First-principles data

According to MS1, a neutral Ar interstitial in Cs2SrCdAs2 (P-4m2) (48-atom cell, from the pure elements) (remark: doubtful: it includes the strain energy of another functional's geometry) has a formation energy of 1.20 eV. According to r2SCAN+D3(BJ)-ATM, a neutral O vacancy defect (site 2 of 7) in magnesium zinc oxide (MgZn6O7) (Cm) (28-site supercell, all Δμ = 0 relative to the elemental phases) has a formation energy of 4.63 eV. At the r²SCAN level, a neutral Ti vacancy defect in Ti-Rh-Cu compound TiRhCu4 (F-43m) (24-site supercell, all Δμ = 0 relative to the elemental phases) shows a formation energy of 3.58 eV. According to PBEsol, a neutral Nb vacancy defect in bismuth niobium oxide (Bi3NbO7) (C2221) (44-site supercell, all Δμ = 0 relative to the elemental phases) has a formation energy of 12.66 eV. At the r2SCAN+rVV10 level, a neutral Mg vacancy in MgTiPd (P4/nmm) (54-atom cell, from the pure elements) (remark: doubtful) shows a formation energy of 1.63 eV. At the MACE-MPA-0+D3(BJ) (machine-learned potential) level, a neutral Ba vacancy defect in barium silver indium phosphide (BaAgInP2) (C2/m) (30-site supercell, all Δμ = 0 relative to the elemental phases) shows a formation energy of 3.44 eV. According to r2SCAN+SOC, neutral Al on the Sn site in aluminum tin sulfide (AlSnS2) (R-3m) (28-site supercell, all Δμ = 0 relative to the elemental phases) (remark: doubtful: it includes the strain energy of another functional's geometry) has a formation energy of 0.09 eV. At the PBEsol level, neutral He in an interstitial position in Pt-Al compound PtAl8 (I4/mmm) (supercell of 27 atoms, under aluminum-rich conditions) shows a formation energy of 3.53 eV. At the r²SCAN level, a neutral Cu interstitial in NbWSi3C5 (P3m1) (40-atom cell, from the pure elements) (remark: doubtful: the cells may differ in a second way, such as a distortion that only some of them made, so their differences needn't come from the stated change) shows a formation energy of 1.06 eV. According to PBEsol, a neutral Br vacancy defect in Br1 Na1 O2 (P21/c) (32-site supercell, all Δμ = 0 relative to the elemental phases) has a formation energy of 0.69 eV. At the PET-OMAD-S (machine-learned potential) level, neutral N in an interstitial position in tantalum niobium carbide (Ta4Nb2C3) (P31m) (27-site supercell, all Δμ = 0 relative to the elemental phases) shows a formation energy of -2.31 eV. At the LDA level, the neutral Zn self-interstitial in magnesium cadmium zinc oxide (Mg2CdZn5O8) (P3m1) (48-site supercell, all Δμ = 0 relative to the elemental phases) (remark: doubtful: it includes the strain energy of another functional's geometry) shows a formation energy of 0.85 eV. At the r2SCAN+rVV10 level, neutral Ti on the Mo site (site 3 of 3) in titanium molybdenum selenide (TiMo3Se8) (Pmm2) (48-site supercell, all Δμ = 0 relative to the elemental phases) shows a formation energy of -0.62 eV. According to AM05, neutral Al on the Ta site in Ta-Co-Al compound Ta2CoAl3 (R-3m) (24-site supercell, all Δμ = 0 relative to the elemental phases) (remark: doubtful: it includes the strain energy of another functional's geometry) has a formation energy of 0.98 eV. At the PBEsol level, the neutral Mg self-interstitial in barium magnesium phosphide (Ba2MgP2) (Ibam) (30-site supercell, all Δμ = 0 relative to the elemental phases) shows a formation energy of 1.26 eV. At the LDA level, neutral Sb on the P site in Ga1 In1 P1 Sb1 (I212121) (32-site supercell, all Δμ = 0 relative to the elemental phases) (remark: doubtful: it includes the strain energy of another functional's geometry) shows a formation energy of 0.32 eV. According to MACE-MPA-0 (machine-learned potential), a neutral Y interstitial in CaYZn4 (Immm) (24-atom cell, from the pure elements) has a formation energy of 2.03 eV. According to MACE-MPA-0 (machine-learned potential), neutral O in an interstitial position in lanthanum tin antimonide (La3SnSb2) (Immm) (30-site supercell, all Δμ = 0 relative to the elemental phases) has a formation energy of -3.86 eV. According to rev-vdW-DF2, a neutral Pt vacancy (4-fold site) in Y2Pt3PdGe4 (P-4m2) (30-atom cell, from the pure elements) (remark: doubtful: it includes the strain energy of another functional's geometry) has a formation energy of 1.44 eV. According to r2SCAN+D3(BJ), a neutral Hg vacancy defect in Hg1 S3 Te1 Zn3 (Cm) (32-site supercell, all Δμ = 0 relative to the elemental phases) (remark: doubtful) has a formation energy of 0.39 eV. According to PBEsol, a neutral N interstitial in Ni3InSn5 (P6/mmm) (27-atom cell, from the pure elements) (remark: doubtful: it relaxed to a cell whose proportions differ from the given one's by over 8%) has a formation energy of 1.06 eV. At the r2SCAN+rVV10 level, a neutral Pt vacancy defect (site 4 of 4) in Pt-Pd-Al compound Pt8PdAl2 (P-1) (33-site supercell, all Δμ = 0 relative to the elemental phases) shows a formation energy of 1.47 eV. According to HSE06, a neutral Si-on-Te antisite in Na2SiTeO6 (R3) (40-atom cell, from the pure elements) has a formation energy of -1.14 eV. According to r²SCAN, neutral Zn on the Sn site in Mg-Zn-Sn compound Mg3Zn2Sn (P4/mmm) (54-site supercell, all Δμ = 0 relative to the elemental phases) (remark: doubtful) has a formation energy of 0.38 eV. At the HSE06 level, neutral W on the Ti site (14-fold site) in Ti-W compound Ti3W (Cmcm) (supercell of 32 atoms, under tungsten-rich conditions) (remark: doubtful: it includes the strain energy of another functional's geometry) shows a formation energy of 0.21 eV. At the PET-OMat-S (machine-learned potential) level, the neutral S self-interstitial in Cd1 S1 Se4 Zn4 (I-4m2) (30-site supercell, all Δμ = 0 relative to the elemental phases) shows a formation energy of 1.45 eV. At the r2SCAN+SOC level, neutral Mg on the Ca site in Ca-Mg-Rh compound CaMg2Rh (Pnma) (32-site supercell, all Δμ = 0 relative to the elemental phases) (remark: doubtful: it includes the strain energy of another functional's geometry) shows a formation energy of 0.45 eV. According to optB88-vdW, a neutral Hf vacancy defect in As4 Hf1 Ni2 Pd2 Ti1 Zr1 (Pm) (44-site supercell, all Δμ = 0 relative to the elemental phases) (remark: doubtful: it includes the strain energy of another functional's geometry) has a formation energy of 3.18 eV. At the HSE06 level, a neutral Ba vacancy defect in barium palladium gallium antimonide (Ba2Pd4GaSb3) (P-4m2) (30-site supercell, all Δμ = 0 relative to the elemental phases) (remark: doubtful: it includes the strain energy of another functional's geometry) shows a formation energy of 3.86 eV. At the PBEsol level, a neutral Ba-on-La antisite in Ba3LaAg4 (P4/mmm) (32-atom cell, from the pure elements) shows a formation energy of 0.16 eV. According to PBEsol, a neutral B vacancy defect (6-fold site) in iridium boride (IrB3) (P63/mmc) (supercell of 32 atoms, under iridium-rich conditions) has a formation energy of 0.72 eV. At the r²SCAN level, a neutral Mo vacancy defect (14-fold site) in zirconium molybdenum silicide (Zr2Mo3Si4) (P21/c) (36-site supercell, all Δμ = 0 relative to the elemental phases) shows a formation energy of 1.86 eV.